## Cd2PbHgSTe3 (space group Pm, No. 6)
HSE06 hybrid DFT results
remark: doubtful: the cell and its end members may not have kept one structure
mixing energy relative to Cd3HgSTe3 and Pb3HgSTe3 in the Pm structure: 15.02 meV/atom

## ordered Cd0.5Hg0.5PbS0.5Te1.5 (space group Pm, No. 6)
HSE06 hybrid DFT results
remark: doubtful: the cell and its end members may not have kept one structure
mixing energy relative to Cd3HgSTe3 and Pb3HgSTe3 in the Pm structure: 24.80 meV/atom